Computed values

| Crystal | Symmetry | Method | Result |
|---|---|---|---|
| tetragonal Sr2PtO4 | I4_1/acd, tetragonal | r2SCAN | field gradient Vzz (Sr) 7.44 ×10²¹ V/m²; field gradient's asymmetry (Sr) 0.76; quadrupole coupling size (Sr) 54.8 MHz; highest NQR line (Sr) 8.69 MHz |
| orthorhombic Cr5Rh6Ga | Immm, orthorhombic | r2SCAN | field gradient Vzz (Ga) 1.32 ×10²¹ V/m²; field gradient's asymmetry (Ga) 0.69; quadrupole coupling size (Ga) 5.46 MHz; highest NQR line (Ga) 2.94 MHz |
| orthorhombic RbTl2CdCl5 | Immm, orthorhombic | r2SCAN+rVV10 | field gradient Vzz (Cd) 0.74 ×10²¹ V/m²; field gradient's asymmetry (Cd) 0.41 |
| monoclinic Ca2NbWO6 | P2_1/c, monoclinic | r2SCAN+U | field gradient Vzz (Ca) -2.26 ×10²¹ V/m²; field gradient's asymmetry (Ca) 0.24; quadrupole coupling size (Ca) 2.23 MHz; highest NQR line (Ca) 0.475 MHz; field gradient Vzz (Nb) -1.97 ×10²¹ V/m²; field gradient's asymmetry (Nb) 0.58 |